Calculated properties

According to AM05, ThFe2Ge2 in I4/mmm has an average DOS within approximately ±0.4 eV of the Fermi level of 0.801 states/eV per atom.
According to HSE, silicon replacing sulfur in Cu₃AsS₄ in P-43m, cubic (1/16 substitution) (remark: doubtful: the average over energy may be far from the value at the Fermi level itself, and can even change the other way) has an average DOS within approximately ±0.4 eV of the Fermi level of 0.194 states/eV per atom.
At the r²SCAN+rVV10 level, iridium replacing cobalt (next to 4 Al and 4 Co) in Co-Al compound Co₃Al in Fm-3m, cubic (1/24 substitution) shows an average DOS within approximately ±0.4 eV of the Fermi level of 0.776 states/eV per atom, a spin polarization near the Fermi level of -58.07 %, a total spin magnetic moment of the cell of 37.91 μB and a maximum local spin moment of 2.104 μB.
At the PBEsol+SOC level, a neutral vacant iron site in Mg-Fe-Co compound Mg₂FeCo₃ in R-3m, rhombohedral (supercell size: 24 atoms) shows an average DOS within approximately ±0.4 eV of the Fermi level of 1.077 states/eV per atom, a total spin magnetic moment of the cell of 23.46 μB, a maximum local spin moment of 2.446 μB and a max. abs. orbital moment on a single atom of 0.090 μB.
At the r²SCAN+SOC level, hafnium replacing yttrium (next to 8 Mg and 6 Y) in Sr-Mg-Y compound SrMg₅Y₄ in P4/mmm, tetragonal (1/16 substitution) shows an average DOS within approximately ±0.4 eV of the Fermi level of 0.922 states/eV per atom.
According to HSE, a neutral vacant rhodium site in Ba-Rh-Ag compound Ba₈Rh₃Ag in R-3m, rhombohedral (supercell size: 24 atoms) has an average DOS within approximately ±0.4 eV of the Fermi level of 0.579 states/eV per atom.
According to GGA-PBEsol, the Ir-Ni compound Ir₈Ni₃ in C2/m, monoclinic has an average DOS within approximately ±0.4 eV of the Fermi level of 1.183 states/eV per atom.
At the r²SCAN level, germanium replacing carbon in manganese carbide (Mn₂₃C₆) in Fm-3m, cubic (1/6 substitution) (remark: doubtful) shows an average DOS within approximately ±0.4 eV of the Fermi level of 0.752 states/eV per atom, a spin polarization near the Fermi level of -7.16 %, a total spin magnetic moment of the cell of 12.37 μB and a maximum local spin moment of 3.162 μB.
At the r²SCAN level, Mn3Cr3Fe5Si5 in R3m (remark: doubtful) shows an average DOS within approximately ±0.4 eV of the Fermi level of 0.370 states/eV per atom, a spin polarization near the Fermi level of 75.57 %, a GH of 104.9 GPa, an isotropic Young's modulus in the Voigt–Reuss–Hill (VRH) scheme of 255.6 GPa, a highest phonon frequency at q = 0 for the cell used in the calculation of 401.4 cm-1 and a maximum local spin moment of 3.208 μB.
According to r²SCAN, Ti substituting for Zr in Hf3Zr3VBi2 in P31m (1 in 9) (remark: doubtful: the cells may differ in a second way, such as a distortion that only some of them made, so their differences needn't come from the stated change) has an average DOS within approximately ±0.4 eV of the Fermi level of 0.733 states/eV per atom.
At the vdW-DF-C09 level, As substituting for Si in Y3Ag3Si2Ge in P31m (1 in 6) shows an average DOS within approximately ±0.4 eV of the Fermi level of 0.232 states/eV per atom.
According to SOGGA, epsilon-trinickel nitride has an average DOS within approximately ±0.4 eV of the Fermi level of 0.699 states/eV per atom.
At the optB88-vdW level, bismuth replacing antimony in filled skutterudite SrRu₄Sb₁₂ (1/24 substitution) shows an average DOS within approximately ±0.4 eV of the Fermi level of 0.658 states/eV per atom.
At the r²SCAN level, W substituting for Mo in Sn2Mo2S7Te in Cm (1 in 6) shows an average DOS within approximately ±0.4 eV of the Fermi level of 0.368 states/eV per atom.
According to GGA-PBEsol, the Ca-In compound Ca₅In in P4/mmm, tetragonal has an average DOS within approximately ±0.4 eV of the Fermi level of 0.989 states/eV per atom.
At the GGA-PBEsol level, palladium platinum telluride (PdPt₂₃Te₁₂) in Cm, monoclinic shows an average DOS within approximately ±0.4 eV of the Fermi level of 0.467 states/eV per atom.
According to rSCAN, iron rhenium germanide (Fe₉ReGe₈) in P-62m, hexagonal (long dopant–dopant distance) has an average DOS within approximately ±0.4 eV of the Fermi level of 0.587 states/eV per atom, a spin polarization near the Fermi level of -5.93 %, a total spin magnetic moment of the cell of 39.57 μB and a maximum local spin moment of 2.391 μB.
At the r²SCAN level, indium replacing palladium in ScZr₂PdCu₂Al₃ in Amm2, orthorhombic (1/4 substitution) shows an average DOS within approximately ±0.4 eV of the Fermi level of 0.542 states/eV per atom.
At the TM level, the Rh-Pt compound Rh₂Pt₇ in P-31m, trigonal shows an average DOS within approximately ±0.4 eV of the Fermi level of 1.576 states/eV per atom.
At the r²SCAN level, rhenium replacing tantalum in MAX-phase Ta₂GaC (1/16 substitution) shows an average DOS within approximately ±0.4 eV of the Fermi level of 0.354 states/eV per atom.
According to optPBE-vdW, VCoSi in Pnma has an average DOS within approximately ±0.4 eV of the Fermi level of 0.746 states/eV per atom.
At the LAK level, AlNb2W5 in Pm shows an average DOS within approximately ±0.4 eV of the Fermi level of 0.570 states/eV per atom.
At the r²SCAN level, zinc replacing platinum (next to 8 Al, 2 Cu and 1 Pt) in Pt-Ni-Cu-Al compound Pt₂NiCuAl₆ in Cm, monoclinic (1/6 substitution) shows an average DOS within approximately ±0.4 eV of the Fermi level of 0.195 states/eV per atom.
At the GGA-PBEsol level, Ta6Ag3Au in Amm2 (remark: doubtful: it relaxed to a cell whose proportions differ from the given one's by over 8%) shows an average DOS within approximately ±0.4 eV of the Fermi level of 0.584 states/eV per atom, a GH of 72.95 GPa, an isotropic Young's modulus in the Voigt–Reuss–Hill (VRH) scheme of 194.1 GPa, a highest phonon frequency at q = 0 for the cell used in the calculation of 185.1 cm-1, a mixing energy relative to Ta₃Ag₂ and Ta₃Au₂ in the I4/mmm structure of -5.211 meV atom⁻¹ and a Poisson's ratio (Voigt–Reuss–Hill average) of 0.330.